Simulation summary

Ba2PtI [P21/m]
functional: PET-MAD-S 1.6 (machine-learned potential)
G_Hill: 11.84 GPa
VRH-averaged elastic modulus E: 31.05 GPa
Γ-point frequency of the computational cell's topmost phonon branch: 117.6 cm⁻¹
Poisson's ratio ν_H in the Hill approximation: 0.311
longitudinal wave velocity of the polycrystalline aggregate: 2.528 km/s
transverse elastic wave velocity in the polycrystal: 1.324 km/s

CaMg3Se4 [Cm]
functional: DFT-PBEsol
hole conductivity effective mass (directional harmonic mean): 0.661 m_e
G_Hill: 7.37 GPa
VRH-averaged elastic modulus E: 20.81 GPa
Γ-point frequency of the computational cell's topmost phonon branch: 299.3 cm⁻¹
Poisson's ratio ν_H in the Hill approximation: 0.411
longitudinal wave velocity of the polycrystalline aggregate: 3.926 km/s

MgCu2Se2 [R-3m]
functional: WC
remark: doubtful: it includes the strain energy of another functional's geometry
E_f: -0.5 eV atom⁻¹

MgSc2In [Fm-3m]
functional: DFT-r2SCAN
bulk modulus K: 65 GPa

Ba3Ca3Bi2SbH3 [R32]
functional: AM05
calculated VBM–CBM gap: 0.6 eV

Fr4BiAsSb4 [Fmm2]
functional: DFT-PBEsol
cell volume per atom: 48 Å3/atom

Li2RaSiSe4 [I-42m]
functional: DFT-HSE06
conduction-band effective mass: 0.40 m_e

LiAuF4 [C2/m]
functional: DFT-PBEsol
ε_s: 8

V2Sn [I4/mmm]
functional: DFT (LDA)
density of states within about 0.2 eV of the Fermi energy: 0.706 states/eV per atom
average Fermi velocity: 3.131 10⁵ m/s

PbSnO3 [R-3c]
functional: DFT-r2SCAN
E_f: -1.6 eV atom⁻¹

CaZn2GaAl [Imm2], in the LaZn2GaAl lattice
functional: DFT-PBEsol
dimensionless electron–phonon coupling λ_el-ph: 0.376
electron mean free path λ (300 K): 11.27 nm

LaAg2Sn2 [I4/mmm]
functional: DFT-HSE06
density of states within about 0.2 eV of the Fermi energy: 0.199 states/eV per atom